Calculations on an H atom (neighbours Ga at 1.55 Å (which has 3 O); nearest O at 2.70 and 2.79 Å) at an O vacancy holding two H (charge 0; as two H on metals; the missing O was bonded to 2 Ga and 1 Zn; nearest metals Ga at 1.9 Å, Zn at 2.1 Å, Ga at 2.2 Å, In at 3.4 Å and Ga at 3.7 Å) in amorphous InGaZnO4 of low density (5.24 g/cm³) with DFT-r2SCAN (remark: such values missed their lab check, which had only other elements; a learned potential made the glass) yield an electric quadrupole coupling constant C_Q of the ²H nucleus of 0.075 MHz and an EFG tensor asymmetry of 0.03. Calculations on the reaction SiH2* → Si* + H2(g) (elimination from an adsorbed fragment; the group's H leaves with one of its own H atoms) bridging neighbouring atoms of two dimers in one row (Si and Si) on otherwise H-covered Si(001)-2×1 (2.36 nm² cell) with HSE06-D3(BJ)//r²SCAN+rVV10 (remark: not checked against measurements) yield an energy barrier of 2.00 eV and a barrier for the back reaction of the adsorbed products of 0.70 eV. Calculations on the aqueous conversion of [CrF(H2O)5]⁺ (octahedral, quintet) to [CrF(H2O)3]⁺ (square planar, quintet) (water in the balanced reaction taken as liquid) with ωB97M-V/SMD//B3LYP-D4 with no outer waters (remark: not checked against measurements) yield a standard Gibbs energy change (ΔG°, 25 °C) of 2.8 kJ/mol. Calculations on the reaction Mo(HBr)(NH2)Br3* → Mo(NH2)Br3* + HBr* on Mo/N-terminated β-Mo2N(001) with optB88-vdW//rev-vdW-DF2 (remark: the same calculation in rev-vdW-DF2 missed its lab check) yield an activation barrier relative to the adsorbed reactant of 0.21 eV. With r²SCAN+rVV10, we obtain for a substrate-free ultrathin HfO2 film (polar orthorhombic Pmn21 parent phase, (011) orientation, 5 cation layers) (indexed on a 3.4 × 5.1 × 3.8 Å cell, with 4 H2O taken up on each face per 43 Å² cell, faces named by its polarization as cut) (remark: not checked against measurements; the film left that phase as it relaxed, and what it became depends on the search; some molecules are loosely bound and turn easily; sensitive to the arrangement of H) a vacuum level offset ΔE_vac (positive polar face minus negative polar face) of 0.90 eV. Calculations on the gas-phase dissociation SiH2(C2H4)⁻ (rearranged) → SiH(C2H4)⁻ + H with ωB97M-V//ωB97X-D3(BJ) (remark: not checked against measurements; the ion is at best metastable) yield a dissociation energy D_0 of 1.66 eV. With transition-state theory on r²SCAN+rVV10, we obtain for the reaction O-H* + Ru(EtCp)2 → O-Ru(EtCp)* + EtCpH (Ru(EtCp)2 = bis(ethylcyclopentadienyl)ruthenium) at a full inhibitor layer of trimethoxy(phenyl)silane (bound by SiPh(OMe)3 + H* → SiC8H11O2* + CH4O; 2.1 per nm²) on non-crystalline SiO2 with 4.1 surface OH groups per square nanometer (at a gas pressure of 10 Pa, in a 1.45 nm² simulation cell) (remark: not checked against measurements; one patch of a glass that a learned potential made; the slab has a lower form; with estimated vibrations) a 250 °C desorption rate constant of the gaseous product, as log10(k/s⁻¹) of 12.6 and a lg of the reactive collision probability at the surface at 250 °C of -28.1. Calculations on an ordered monolayer of the carboxylic acid C11H5F17O2 (R-COOH → RCOO* + ½ H2, R = 1H,1H,2H,2H-perfluorodecyl) on bare Mo(110) (2.38 molecules per nm², 1 per cell) with rev-vdW-DF2 (remark: this kind of calculation missed its lab check; such changes were mostly too negative; a carboxylate has bent over, and binds through its carbon too) yield a work function shift ΔΦ on coating of 0.53 eV. Calculations on a substitutional silicon impurity at the gallium site (SiGa) in monoclinic Ga2O3 (orientational average, q = +1 defects at 1x10^20 cm^-3 on fourfold (tetrahedral) Ga sites, ignoring scattering from mobile carriers) with HSE06 (partly with r²SCAN force constants) + T-matrix and Boltzmann transport (remark: the same calculation in r2SCAN missed its lab check on dopants that give free carriers) yield a κ_lat at 300 K with the defects modeled as pure mass disorder of 15.8 W m⁻¹ K⁻¹. With r²SCAN+rVV10, we obtain for the reaction Hf(OtBu)4 → C16H35HfO4* + H* (by C-H scission; Hf(OtBu)4 = tetrakis(tert-butoxo)hafnium) at a full inhibitor layer of (dimethylamino)trimethylsilane (bound by SiMe3(NMe2) → SiC5H14N* + ½ H2; 1.9 per nm²), less one molecule per cell, on bare Ru(0001) slab (simulation cell cross-section 1.57 nm²) (remark: an unconfirmed saddle; the inhibitors move aside, over an unknown barrier) a transition-state Bader charge of the reacting Ru atom of 0.07 e, a transition-state Bader charge of the reacting C atom of -0.18 e and a transition-state Bader charge of the reacting H atom of -0.05 e. Calculations on c-[CCH(O)CH2CH2CCHCH2CH2]* + O* → c-[CCH(O)CH2CH2CCHCH2CH]* + OH* on Rh(111) with r²SCAN+rVV10//rev-vdW-DF2 (remark: the same calculation in rev-vdW-DF2 missed its lab check; only an estimate, as no saddle converged; the slab's lower magnetic state isn't used) yield an energy barrier measured from the isolated adsorbed reactants of 1.21 eV. Calculations on one N2 molecule in amorphous Al2O3 (at one cell's bottleneck, centred 1.65 Å from the nearest atom of the undisturbed glass, closest contact N to Al 1.89 Å) with r²SCAN on r²SCAN+rVV10 geometries (remark: not checked against measurements; a learned potential made the glass; bonds of the glass change; for the intact gas, which may also react with the glass; the gas only turns or shifts at the saddle; the gas is partly an ion, which semilocal DFT favours; a lower path may be missing) yield a percolation barrier for permeation through the glass, measured from the free gas of 5.76 eV and a diffusion barrier (highest point on the lowest-barrier path through the glass, relative to the lowest-energy site) of 4.86 eV. With r²SCAN-D4/SMD//B3LYP-D4, we obtain for the aqueous reaction CH3C(O)OOH + H16Si10 (SMILES [SiH2]1[SiH]2[SiH2][SiH]3[SiH2][SiH]1[SiH2][SiH]([SiH2]2)[SiH2]3) → CH3COOH + H16OSi10 (SMILES O[Si]12[SiH2][SiH]3[SiH2][SiH]([SiH2][SiH]([SiH2]3)[SiH2]1)[SiH2]2) (pure water as a continuum only, non-dissociated solutes at 1 mol/L) (remark: checked against only a few measurements) a Δ_rG(25 °C) of -385.6 kJ/mol. Calculations on the reaction N-H* + Si2H6 → N-SiH2(SiH3)* + H2 on a-Si3N4 with 4.3 NH2/nm² and 4.3 NH/nm² (simulation cell cross-section 1.16 nm²) with r²SCAN+rVV10 (remark: this method missed its lab check on barriers; a lower path may exist; its edge-sharing tetrahedra may be unusually reactive; one patch of a glass that a learned potential made; the slab has a lower form) yield a barrier height measured from the adsorbed state of 1.35 eV and an apparent barrier (transition state vs. separated reactants) of 0.86 eV. With r²SCAN + SOC + Boltzmann transport, we obtain for Zr2Al (I4/mcm) (remark: the same calculation in r2SCAN missed its lab check; the mean free path is too short for Boltzmann transport to be reliable) an EMFP at 295 K, ∥ a (ρλ product / phonon-limited resistivity) of 2.93 nm, an electron mean free path in the c direction at 295 K, as the ρλ product over the electron-phonon resistivity of 3.03 nm, a λ_e along a (current-weighted, T = 295 K) of 3.17 nm and a current-weighted average electronic mean free path in the c direction at 295 K of 3.47 nm. Calculations on the cadmium–iodine neutral-atom pair in isolation (lowest state found, a positive value means I is the positive end of the dipole) with scalar-relativistic r²SCAN yield an electric dipole moment at an internuclear distance of 0.35 Å of -1.07 D, an electric dipole moment at an internuclear distance of 0.4 Å of -1.23 D, an electric dipole moment at an internuclear distance of 0.45 Å of -1.03 D, an electric dipole moment at an internuclear distance of 0.5 Å of -0.40 D, an electric dipole moment at an internuclear distance of 0.6 Å of -2.41 D and an electric dipole moment at an internuclear distance of 0.7 Å of 1.58 D. With r²SCAN+rVV10, we obtain for N-covered Ir(111) at a coverage of 1.3 N atoms/nm², starting from the clean surface (0.76 nm^2 surface supercell) (remark: from a provisional projection) a mean N-Ir ICOHP (added N bonded to 3 Ir, in an hcp hollow) of -5.12 eV and a mean N-Ir bond order ICOBI (added N bonded to 3 Ir, in an hcp hollow) of 0.72. With RPA+rSE@PBEsol//r²SCAN+rVV10, we obtain for adsorbed CH4 on hydroxylated anatase-TiO2(001), 4.7 terminal OH/nm² (adsorbed without dissociation, 0.78/nm²) (remark: not checked against measurements; the real surface's reconstruction is left out) an adsorption energy (negative if bound) of -0.19 eV. Calculations on the copper–iodine neutral-atom pair in isolation (lowest state found, classical two-body scattering using the repulsive portion of V(R), COM collision energy) with scalar-relativistic CCSD(T) (remark: not checked against measurements) yield a transport cross section at 100 eV of 4.32 Å², a transport cross section at 300 eV of 2.82 Å² and a transport cross section at 1000 eV of 1.58 Å². Calculations on a C atom (bonded to O and 2 C, and to Cu of the surface; C-O 1.31 Å, C-C 1.40 to 1.53 Å, C-surface Cu 2.36 Å) of intact adsorbed hexafluoroacetylacetone (enol) on Cu(111) (clean surface) (θ = 1.14 nm⁻²) with RPBE ΔSCF on r²SCAN+rVV10 geometries (remark: not checked against measurements) yield a core-level C 1s binding-energy shift (relative to C bonded to O and 2 C in gaseous Hhfac, 1.23, 1.43 and 1.54 Å from its heavy neighbours, after adding the adsorbate-free surface's work function) of -3.87 eV. With DFT-r2SCAN, we obtain for interstitial K in C (Fd-3m) a Bader charge on K for defect charge state q = +1 of 0.54 e and a Bader charge on K for defect charge state q = 0 of 0.49 e. With HSE06 (partly with r²SCAN force constants) + T-matrix and Boltzmann transport, we obtain for a substitutional arsenic impurity at the gallium site (AsGa) in GaN (charge state 0, 1×10²⁰ defects per cm³) (remark: the same calculation in r2SCAN missed its lab check) a ⟨τ_ph-def⁻¹⟩ at 1 THz (IFC perturbation only) of 0.13 ns⁻¹, a ⟨τ_ph-def⁻¹⟩ at 1.5 THz (IFC perturbation only) of 0.82 ns⁻¹, a ⟨τ_ph-def⁻¹⟩ at 2 THz (IFC perturbation only) of 3.7 ns⁻¹, a ⟨τ_ph-def⁻¹⟩ at 3 THz (IFC perturbation only) of 60 ns⁻¹, a ⟨τ_ph-def⁻¹⟩ at 4 THz (IFC perturbation only) of 73 ns⁻¹ and a ⟨τ_ph-def⁻¹⟩ at 6 THz (IFC perturbation only) of 53 ns⁻¹. With ωB97X-D3(BJ), we obtain for gaseous MoO2Et⁻ (singlet, rearranged, anion of: ethyldioxomolybdenum) a shortest molybdenum–oxygen distance of 1.719 Å and a shortest molybdenum–carbon distance of 2.140 Å. With r²SCAN-D4//ωB97X-D3(BJ), we obtain for the gas-phase dissociative ionization e⁻ + SiH2(OiPr) → SiH(OiPr) + H⁺ + 2 e⁻ (remark: not checked against measurements) a thermochemical reaction threshold ΔE(0 K) of 16.14 eV.